Relaxed structures from a DFT study of C6H6 adsorbed on Ru/Si-terminated CsCl-type RuSi(110) precovered with 14.4 Si per nm²

They can include metastable forms and reference structures, such as a clean host or a free molecule. Learned potentials proposed many of the starting structures, and made any amorphous part.

A slab (C6H6Ru32Si46), relaxed in rev-vdW-DF2 with the first 32 atoms held:
90
Lattice="10.1525 0 0 -3.3842 9.5719 0 0 0 25" pbc="T T F"
Ru 0.846 1.196 6
Si 3.384 1.196 6
Ru 5.922 1.196 6
Si 8.46 1.196 6
Si 0 3.59 6
Ru 2.538 3.59 6
Si 5.076 3.59 6
Ru 7.614 3.59 6
Ru -0.846 5.982 6
Si 1.692 5.982 6
Ru 4.23 5.982 6
Si 6.768 5.982 6
Si -1.692 8.375 6
Ru 0.846 8.375 6
Si 3.384 8.375 6
Ru 5.922 8.375 6
Si 0 0 8.072
Ru 2.538 0 8.072
Si 5.076 0 8.072
Ru 7.614 0 8.072
Ru -0.846 2.393 8.072
Si 1.692 2.393 8.072
Ru 4.23 2.393 8.072
Si 6.768 2.393 8.072
Si -1.692 4.786 8.072
Ru 0.846 4.786 8.072
Si 3.384 4.786 8.072
Ru 5.922 4.786 8.072
Ru -2.538 7.179 8.072
Si 0 7.179 8.072
Ru 2.538 7.179 8.072
Si 5.076 7.179 8.072
Si 3.405 1.223 10.116
Ru 5.892 1.209 10.142
Si 5.089 3.605 10.135
Si 1.672 5.933 10.134
Ru 4.27 5.979 10.138
Si 6.777 5.997 10.101
Si 3.351 8.322 10.131
Ru 0.822 8.379 10.105
Ru 0.843 1.22 10.16
Si 8.444 1.162 10.171
Si -0.015 3.553 10.178
Ru 2.555 3.602 10.158
Ru 7.613 3.587 10.168
Ru -0.889 6.009 10.183
Si -1.68 8.412 10.152
Ru 5.983 8.372 10.177
Ru 2.41 7.056 12.115
Si -0.032 7.18 12.098
Ru 4.113 9.42 12.144
Si 1.713 9.486 12.144
Si 0.015 0.073 12.194
Ru 2.658 0.17 12.206
Si 6.769 2.329 12.155
Si 1.75 2.402 12.171
Si -1.61 4.691 12.181
Ru 0.795 4.662 12.249
Si 5.068 7.183 12.163
Ru 9.168 2.256 12.3
Ru 4.34 2.583 12.296
Si 3.449 4.834 12.293
Ru 6.04 5.002 12.252
Ru -2.486 7.444 12.549
Si 5.746 3.61 14.216
Si 7.382 5.683 14.168
Si 3.975 0.781 14.272
Si 0.745 6.315 14.286
Si -0.726 8.227 14.313
Si 6.354 0.366 14.368
Si 0.948 3.259 14.405
Si 4.165 7.98 14.412
Si 7.778 2.33 14.521
Si 3.04 5.916 14.468
Si -0.285 1.244 14.55
Si 3.445 3.136 14.619
Si 6.472 8.382 14.579
Si -0.826 4.693 15.158
C 7.285 6.172 16.098
C 7.293 7.708 16.176
C -1.449 8.294 16.158
H -1.495 9.38 16.35
H 6.327 5.78 16.476
C -1.679 5.45 16.797
C -0.523 7.628 17.109
H 6.753 8.049 17.08
C -0.678 6.328 17.439
H 8.131 4.64 17.458
H 0.292 8.216 17.541
H 0.011 5.862 18.151

A slab (C6H6Ru32Si46), relaxed in rev-vdW-DF2 with the first 32 atoms held:
90
Lattice="10.1525 0 0 -3.3842 9.5719 0 0 0 25" pbc="T T F"
Ru 0.846 1.196 6
Si 3.384 1.196 6
Ru 5.922 1.196 6
Si 8.46 1.196 6
Si 0 3.59 6
Ru 2.538 3.59 6
Si 5.076 3.59 6
Ru 7.614 3.59 6
Ru -0.846 5.982 6
Si 1.692 5.982 6
Ru 4.23 5.982 6
Si 6.768 5.982 6
Si -1.692 8.375 6
Ru 0.846 8.375 6
Si 3.384 8.375 6
Ru 5.922 8.375 6
Si 0 0 8.072
Ru 2.538 0 8.072
Si 5.076 0 8.072
Ru 7.614 0 8.072
Ru -0.846 2.393 8.072
Si 1.692 2.393 8.072
Ru 4.23 2.393 8.072
Si 6.768 2.393 8.072
Si -1.692 4.786 8.072
Ru 0.846 4.786 8.072
Si 3.384 4.786 8.072
Ru 5.922 4.786 8.072
Ru -2.538 7.179 8.072
Si 0 7.179 8.072
Ru 2.538 7.179 8.072
Si 5.076 7.179 8.072
Si 3.413 1.229 10.135
Ru 2.534 3.591 10.134
Si 5.089 3.616 10.13
Ru 7.607 3.584 10.123
Ru 4.227 5.979 10.149
Si 6.796 6.016 10.136
Si -1.681 8.4 10.135
Ru 0.838 8.37 10.126
Ru 5.921 8.376 10.14
Si 8.435 1.149 10.171
Ru 0.845 1.191 10.152
Ru 5.916 1.185 10.153
Si -0.023 3.543 10.164
Si 1.666 5.935 10.17
Ru -0.856 5.975 10.157
Si 3.361 8.331 10.165
Si 6.724 2.438 12.137
Si -0.041 7.222 12.139
Si 0.028 0.022 12.232
Ru 2.62 0.118 12.208
Ru 9.142 2.256 12.218
Si 1.709 2.363 12.171
Ru 4.292 2.526 12.213
Ru 0.762 4.602 12.227
Si -1.667 4.741 12.176
Si 3.411 4.805 12.222
Ru 6 4.902 12.199
Ru 2.376 7.04 12.218
Si 5.092 7.148 12.17
Ru -2.476 7.313 12.234
Ru 4.146 9.388 12.231
Si 1.718 9.531 12.178
Si 4.015 0.96 14.282
Si 7.408 5.736 14.283
Si 7.713 2.031 14.396
Si 1.141 3.191 14.446
Si 6.046 3.788 14.441
Si 0.948 6.817 14.398
Si 4.51 7.976 14.445
Si -0.728 8.575 14.437
Si 6.32 0.144 14.463
Si -0.197 1.239 14.462
Si 3.661 3.427 14.51
Si -0.439 4.926 14.46
Si 3.188 6.017 14.456
Si 7.033 8.195 14.524
C 6.338 3.997 17.721
H 7.393 4.279 17.671
C 5.35 4.986 17.726
H 5.634 6.04 17.671
H 6.753 1.874 17.778
C 4.632 2.284 17.83
C 5.979 2.646 17.781
C 3.643 3.273 17.827
C 4.003 4.624 17.783
H 3.229 5.396 17.784
H 4.348 1.23 17.86
H 2.589 2.99 17.864

A slab (C6H6Ru32Si46), relaxed in rev-vdW-DF2 with the first 32 atoms held:
90
Lattice="10.1525 0 0 -3.3842 9.5719 0 0 0 25" pbc="T T F"
Ru 0.846 1.196 6
Si 3.384 1.196 6
Ru 5.922 1.196 6
Si 8.46 1.196 6
Si 0 3.59 6
Ru 2.538 3.59 6
Si 5.076 3.59 6
Ru 7.614 3.59 6
Ru -0.846 5.982 6
Si 1.692 5.982 6
Ru 4.23 5.982 6
Si 6.768 5.982 6
Si -1.692 8.375 6
Ru 0.846 8.375 6
Si 3.384 8.375 6
Ru 5.922 8.375 6
Si 0 0 8.072
Ru 2.538 0 8.072
Si 5.076 0 8.072
Ru 7.614 0 8.072
Ru -0.846 2.393 8.072
Si 1.692 2.393 8.072
Ru 4.23 2.393 8.072
Si 6.768 2.393 8.072
Si -1.692 4.786 8.072
Ru 0.846 4.786 8.072
Si 3.384 4.786 8.072
Ru 5.922 4.786 8.072
Ru -2.538 7.179 8.072
Si 0 7.179 8.072
Ru 2.538 7.179 8.072
Si 5.076 7.179 8.072
Si 3.413 1.229 10.134
Ru 2.533 3.591 10.135
Si 5.088 3.615 10.129
Ru 7.607 3.583 10.123
Ru 4.227 5.979 10.149
Si 6.796 6.015 10.136
Si -1.681 8.4 10.135
Ru 0.838 8.369 10.126
Ru 5.921 8.376 10.141
Si 8.435 1.149 10.171
Ru 0.845 1.191 10.153
Ru 5.916 1.184 10.152
Si -0.023 3.543 10.165
Si 1.666 5.935 10.17
Ru -0.857 5.974 10.156
Si 3.361 8.331 10.166
Si 6.724 2.436 12.135
Si -0.04 7.219 12.135
Si 0.029 0.02 12.234
Ru 2.618 0.118 12.207
Ru 9.141 2.256 12.218
Si 1.71 2.363 12.17
Ru 4.292 2.523 12.212
Ru 0.761 4.603 12.228
Si -1.668 4.74 12.175
Si 3.412 4.803 12.223
Ru 6 4.9 12.2
Ru 2.376 7.04 12.219
Si 5.094 7.148 12.169
Ru -2.475 7.311 12.235
Ru 4.145 9.389 12.233
Si 1.717 9.53 12.177
Si 4.001 0.946 14.28
Si 7.397 5.723 14.284
Si 7.706 2.014 14.393
Si 1.131 3.179 14.444
Si 6.036 3.77 14.435
Si 0.943 6.801 14.394
Si 4.5 7.964 14.441
Si -0.742 8.553 14.424
Si 6.308 0.131 14.465
Si -0.204 1.226 14.464
Si 3.653 3.411 14.51
Si -0.448 4.913 14.462
Si 3.183 6.004 14.459
Si 7.022 8.176 14.528
H 6.69 5.4 17.733
H 5.661 1.212 17.809
H 3.244 1.808 17.817
C 5.357 2.261 17.803
C 4.001 2.595 17.809
H 7.384 3.009 17.765
C 6.322 3.269 17.776
C 3.611 3.938 17.796
H 2.55 4.199 17.8
C 5.933 4.613 17.761
C 4.578 4.947 17.776
H 4.273 5.996 17.763

A slab (C6H6Ru32Si46), relaxed in rev-vdW-DF2 with the first 32 atoms held:
90
Lattice="10.1525 0 0 -3.3842 9.5719 0 0 0 25" pbc="T T F"
Ru 0.846 1.196 6
Si 3.384 1.196 6
Ru 5.922 1.196 6
Si 8.46 1.196 6
Si 0 3.59 6
Ru 2.538 3.59 6
Si 5.076 3.59 6
Ru 7.614 3.59 6
Ru -0.846 5.982 6
Si 1.692 5.982 6
Ru 4.23 5.982 6
Si 6.768 5.982 6
Si -1.692 8.375 6
Ru 0.846 8.375 6
Si 3.384 8.375 6
Ru 5.922 8.375 6
Si 0 0 8.072
Ru 2.538 0 8.072
Si 5.076 0 8.072
Ru 7.614 0 8.072
Ru -0.846 2.393 8.072
Si 1.692 2.393 8.072
Ru 4.23 2.393 8.072
Si 6.768 2.393 8.072
Si -1.692 4.786 8.072
Ru 0.846 4.786 8.072
Si 3.384 4.786 8.072
Ru 5.922 4.786 8.072
Ru -2.538 7.179 8.072
Si 0 7.179 8.072
Ru 2.538 7.179 8.072
Si 5.076 7.179 8.072
Ru 0.85 1.191 10.149
Si 3.411 1.228 10.135
Ru 2.536 3.592 10.145
Si 5.085 3.612 10.134
Ru 7.603 3.588 10.122
Si 6.795 6.013 10.134
Si -1.683 8.398 10.134
Ru 0.838 8.37 10.125
Ru 5.924 8.376 10.14
Ru 5.911 1.19 10.151
Si 8.438 1.151 10.162
Si -0.024 3.545 10.167
Si 1.669 5.936 10.173
Ru -0.855 5.975 10.156
Ru 4.23 5.978 10.154
Si 3.361 8.329 10.162
Si 6.733 2.428 12.127
Si -0.04 7.22 12.129
Si 0.028 0.017 12.227
Ru 2.615 0.113 12.209
Ru 9.145 2.257 12.202
Si 1.714 2.363 12.168
Ru 4.299 2.518 12.235
Ru 0.758 4.61 12.235
Si -1.673 4.739 12.175
Si 3.415 4.803 12.239
Ru 5.999 4.902 12.209
Ru 2.377 7.046 12.221
Si 5.1 7.151 12.17
Ru -2.476 7.304 12.236
Ru 4.143 9.396 12.217
Si 1.712 9.53 12.17
Si 3.983 0.904 14.292
Si 7.362 5.696 14.29
Si 6.296 0.104 14.443
Si 7.695 1.983 14.39
Si 1.092 3.137 14.43
Si 5.999 3.719 14.4
Si 0.92 6.75 14.38
Si 4.475 7.936 14.431
Si -0.764 8.503 14.409
Si -0.231 1.183 14.455
Si 3.615 3.346 14.534
Si -0.482 4.873 14.466
Si 3.162 5.975 14.471
Si 6.998 8.153 14.528
H 7.008 3.443 17.721
H 6.061 1.141 17.777
C 7.144 1.286 17.802
C 7.675 2.579 17.77
C 9.059 2.767 17.803
H -0.679 3.776 17.776
C 7.996 0.182 17.865
C 9.379 0.369 17.889
C -0.241 1.662 17.858
H 0.841 1.807 17.876
H 4.197 8.744 17.889
H 6.663 9.078 17.932

A slab (C6H6Ru32Si46), relaxed in rev-vdW-DF2 with the first 32 atoms held:
90
Lattice="10.1525 0 0 -3.3842 9.5719 0 0 0 25" pbc="T T F"
Ru 0.846 1.196 6
Si 3.384 1.196 6
Ru 5.922 1.196 6
Si 8.46 1.196 6
Si 0 3.59 6
Ru 2.538 3.59 6
Si 5.076 3.59 6
Ru 7.614 3.59 6
Ru -0.846 5.982 6
Si 1.692 5.982 6
Ru 4.23 5.982 6
Si 6.768 5.982 6
Si -1.692 8.375 6
Ru 0.846 8.375 6
Si 3.384 8.375 6
Ru 5.922 8.375 6
Si 0 0 8.072
Ru 2.538 0 8.072
Si 5.076 0 8.072
Ru 7.614 0 8.072
Ru -0.846 2.393 8.072
Si 1.692 2.393 8.072
Ru 4.23 2.393 8.072
Si 6.768 2.393 8.072
Si -1.692 4.786 8.072
Ru 0.846 4.786 8.072
Si 3.384 4.786 8.072
Ru 5.922 4.786 8.072
Ru -2.538 7.179 8.072
Si 0 7.179 8.072
Ru 2.538 7.179 8.072
Si 5.076 7.179 8.072
Si 3.41 1.226 10.135
Ru 2.536 3.59 10.147
Si 5.083 3.612 10.133
Ru 7.607 3.583 10.124
Ru -0.851 5.971 10.148
Si 6.795 6.013 10.127
Si -1.683 8.399 10.129
Ru 0.837 8.37 10.125
Ru 5.915 8.38 10.14
Ru 0.847 1.191 10.155
Ru 5.91 1.189 10.154
Si 8.44 1.152 10.171
Si -0.022 3.546 10.167
Si 1.671 5.937 10.17
Ru 4.228 5.978 10.151
Si 3.361 8.332 10.167
Si 6.734 2.425 12.121
Si -0.04 7.216 12.126
Si 0.032 0.013 12.242
Ru 2.614 0.111 12.21
Ru 9.147 2.261 12.221
Si 1.717 2.364 12.166
Ru 4.298 2.518 12.241
Ru 0.758 4.614 12.236
Si -1.671 4.748 12.168
Si 3.417 4.804 12.243
Ru 5.996 4.902 12.199
Ru 2.376 7.047 12.218
Si 5.1 7.154 12.164
Ru -2.476 7.295 12.209
Ru 4.141 9.402 12.234
Si 1.712 9.526 12.176
Si 3.966 0.885 14.294
Si 7.345 5.662 14.275
Si 7.695 1.957 14.375
Si 1.075 3.132 14.422
Si 5.975 3.674 14.366
Si 0.916 6.736 14.376
Si 4.478 7.918 14.426
Si -0.78 8.475 14.397
Si 6.287 0.084 14.47
Si -0.219 1.163 14.477
Si 3.596 3.321 14.542
Si -0.496 4.868 14.47
Si 3.162 5.962 14.473
Si 6.995 8.082 14.52
H 5.902 3.995 17.735
H 4.452 6.016 17.736
H 8.379 4.237 17.814
C 6.353 4.99 17.773
C 7.743 5.125 17.821
C 5.538 6.124 17.777
C 6.114 7.395 17.827
H 5.478 8.284 17.831
C -1.834 6.396 17.87
H -0.747 6.503 17.9
C -2.648 7.532 17.872
H -2.198 8.526 17.911
